DFT results

[PET-OMAD-S (machine-learned potential)] ordered CdS0.5Se0.5 in P-4m2, P-4m2 ordering, 33% unlike pairs: relative energy E_rel (reference: I212121 ordering) = 0.386 meV atom⁻¹
[r2SCAN] BeSiCO in Pmm2 (remark: doubtful: it includes the strain energy of another functional's geometry): relative energy E_rel (reference: I212121 ordering) = 17.77 meV atom⁻¹
[r2SCAN] ordered Si0.5Ge0.5 in Pmma: relative energy E_rel (reference: I212121 ordering) = 1.528 meV atom⁻¹
[LDA] GeSSe in P1 (remark: doubtful: it includes the strain energy of another functional's geometry): relative energy E_rel (reference: I212121 ordering) = 1.053 meV atom⁻¹
[MACE-MPA-0 (machine-learned potential)] SnSSe in Pc: relative energy E_rel (reference: I212121 ordering) = -0.478 meV atom⁻¹
[PBE] GaInPAs in Pc, P1 ordering, 50% unlike pairs: relative energy E_rel (reference: I212121 ordering) = -6.525 meV atom⁻¹
[HSE03] ordered Sn0.125Si0.375Ge0.5 in P-4m2 (remark: doubtful: it includes the strain energy of another functional's geometry): relative energy E_rel (reference: I212121 ordering) = 7.166 meV atom⁻¹